DFT results

* GaAl2B2Sb5 in R3m, at 6 GPa: r²SCAN change in volume -7.488 %
* Nd2CuO4 (neodymium copper oxide) in I4/mmm, at 4.5 gigapascals: GGA-PBEsol change in volume -2.775 %
* Hg3Mg3Se4Te2 in P3m1, at 3 gigapascals: r²SCAN change in volume -5.717 %
* CTe2 (carbon ditelluride) in P42/mnm, at 4 gigapascals: r2SCAN+D3(BJ) change in volume -23.07 %
* NaLaTi2O6 (sodium lanthanum titanate) in P4/mmm, at 2.5 gigapascals: r²SCAN change in volume -1.244 %
* TiAgAl3 in P3m1, at 10 GPa: r²SCAN change in volume -8.357 %
* Si2Ge3 in R3m, at 4.5 gigapascals: HSE change in volume -4.728 %
* Ti2ZrPb3O9 in P4/mmm, at 3 gigapascals: r²SCAN change in volume -1.590 %
* Ag6SrAs2 in P4/mmm, at 6 gigapascals: r²SCAN change in volume -6.452 %
* Pd9La2Sr in R-3m, at 8 gigapascals: r²SCAN change in volume -5.751 %
* Ga2NiMgCa in P4/mmm, at 6 gigapascals: r²SCAN change in volume -7.524 %
* Zn4Cd2MgTe7 in R3m, at 2 gigapascals: HSE change in volume -4.126 %
* AlB2N2P in P3m1, at 2 gigapascals: HSE change in volume -0.889 %
* Zn2NiSc3 in P-3m1, at 12 gigapascals: r²SCAN change in volume -9.972 %
* MoCo2Ti in I4/mmm, at 5 GPa: r²SCAN change in volume -2.071 %
* C14H24N2NiO15P4 in C2/c, at 1 gigapascals: rVV10 change in volume -4.043 %
* KCdCO3F in P-6m2, at 3 GPa: r²SCAN change in volume -3.809 %
* AgGaTe2 (silver gallium ditelluride) in I-42d, at 1 gigapascals: HSE change in volume -2.126 %
* Zr2Pr2O5S2 in I4/mmm, at 10 gigapascals: GGA-PBEsol change in volume -6.546 %
* VPt2S6 in P-3m1, at 2 GPa: rev-vdW-DF2 change in volume -4.488 %
* Pb3HgTe4 in P4/mmm, at 4 GPa: r²SCAN change in volume -7.603 %
* Ge3Te4 in R-3m, at 2 gigapascals: r2SCAN+rVV10 change in volume -4.559 %
* NbIrGa5 in P4/mmm, at 15 GPa: r²SCAN change in volume -8.507 %
* Pd12Pt3Fe in P4/mmm, at 2.5 gigapascals: GGA-PBEsol change in volume -1.106 %